Simulation summary

Crystal  Space group  Case  measured  Theory  Computed band gap [eV]
AgNiY$_{2}$  Amm2, No. 38  in the Y$_{2}$PtAg lattice  -  HSE06  0.0
Al$_{2}$AsSb  I$\bar{4}$2d, No. 122  (001) in-plane biaxial strain of +1.2%  -  DD-r2SCANH  1.8
Sn$_{4}$PtPd  P4/mmm, No. 123  -  -  HSE06  0.0
YCu  Pm-3m  -  band gap 0 eV (B2 (CsCl type), a metal, no gap)  rSCAN  0.0